DFT results

Compound, Symmetry, Case, Theory, Remark, Result
MgRuIn₂, Cmcm, "Os atom occupying a Ru lattice site, substitution level 1/6", DFT (PBEsol), -, electronic density of states near the Fermi level (within about 0.4 eV) 0.451 states/eV per atom
Cr3Ge, Pm-3n, "Ga substituting for Cr, 1 in 24", SG4, -, electronic density of states near the Fermi level (within about 0.4 eV) 0.796 states/eV per atom
Co₂AlSi₂, P3̄m1, -, rVV10, -, electronic density of states near the Fermi level (within about 0.4 eV) 0.351 states/eV per atom
HfTi₃Co₂Au₂, Cm, -, DFT (r2SCAN), -, electronic density of states near the Fermi level (within about 0.4 eV) 0.750 states/eV per atom; energy relative to the composition-weighted average of Hf₂CoAu and Ti₂CoAu in their P21/m forms 18.24 meV atom⁻¹
Ga₂Al₂N₃As, P1, "neutral Ga vacancy (site 3 of 4), 32-atom supercell", DFT (r2SCAN), -, electronic density of states near the Fermi level (within about 0.4 eV) 0.124 states/eV per atom
C15 CePt₂, -, -, PBEsol+SOC, -, electronic density of states near the Fermi level (within about 0.4 eV) 2.600 states/eV per atom; largest on-site spin moment 0.465 μB; maximum absolute local orbital moment 0.333 μB
Pd₃As, P1, "Pb atom occupying an As lattice site, substitution level 1/8", r2SCAN+SOC, -, electronic density of states near the Fermi level (within about 0.4 eV) 0.426 states/eV per atom
Ru2NiB2, P4/mbm, "Al substituting for Ni, 1 in 8", DFT (r2SCAN), -, electronic density of states near the Fermi level (within about 0.4 eV) 0.620 states/eV per atom
Co₃Ni₅Cu₂, P3m1, -, DFT (r2SCAN), -, electronic density of states near the Fermi level (within about 0.4 eV) 0.911 states/eV per atom; electron spin polarization in an energy window around EF -70.14 %; largest on-site spin moment 2.053 μB
MgPt₂Ga, I4/mmm, "neutral Mg vacancy, 32-atom supercell", rMS-RPBEl, -, electronic density of states near the Fermi level (within about 0.4 eV) 0.220 states/eV per atom
Zr2PtPdAl2, P-6m2, -, DFT-LDA, -, electronic density of states near the Fermi level (within about 0.4 eV) 0.640 states/eV per atom
Ti₂C, I4₁/amd, "Sn atom occupying a Ti lattice site, substitution level 1/16", rev-vdW-DF2, -, electronic density of states near the Fermi level (within about 0.4 eV) 0.571 states/eV per atom
Nb₄RuRhAl₆, P3̄m1, -, DFT-LDA, "doubtful: the average over energy may be far from the value at the Fermi level itself, and can even change the other way", electronic density of states near the Fermi level (within about 0.4 eV) 0.584 states/eV per atom
CaCu₃S₃, R3̄, "Ba atom occupying a Ca lattice site, substitution level 1/8", DFT (r2SCAN), -, electronic density of states near the Fermi level (within about 0.4 eV) 0.631 states/eV per atom
Mg₆Y₆Rh₂Ag₂ZnAu, P6̄, -, DFT-LDA, -, electronic density of states near the Fermi level (within about 0.4 eV) 0.757 states/eV per atom
Al₄HfZr₂C₆, R3m, -, DFT (r2SCAN), -, electronic density of states near the Fermi level (within about 0.4 eV) 0.132 states/eV per atom
Y₅SnSe₄, I4/m, -, r2SCAN+SOC, -, electronic density of states near the Fermi level (within about 0.4 eV) 0.408 states/eV per atom
Mg₃Au₁₂In, P4/mmm, -, r2SCAN+D3(BJ)-ATM, -, electronic density of states near the Fermi level (within about 0.4 eV) 0.305 states/eV per atom
NbCoB₂, Pnma, -, r2SCAN+rVV10, -, electronic density of states near the Fermi level (within about 0.4 eV) 0.497 states/eV per atom
ordered Zr₁.₂₅Ti₀.₇₅N, Pmm2, -, HISS, -, electronic density of states near the Fermi level (within about 0.4 eV) 0.376 states/eV per atom
Sn₆CuAg₅, R3̄, -, AM05, -, electronic density of states near the Fermi level (within about 0.4 eV) 0.381 states/eV per atom
SrYNi₂Ge₄, C2, "Ba atom occupying a Sr lattice site, substitution level 1/4", DFT (PBEsol), -, electronic density of states near the Fermi level (within about 0.4 eV) 0.433 states/eV per atom
AgCu2I4, P-42m, "Cd substituting for Cu, 1 in 8", GFN1-xTB (tight binding), -, electronic density of states near the Fermi level (within about 0.4 eV) 1.262 states/eV per atom
W5Mo7, C2/m, "Nb substituting for W (next to 6 Mo and 2 W), 1 in 15", hybrid DFT (HSE06), doubtful, electronic density of states near the Fermi level (within about 0.4 eV) 0.386 states/eV per atom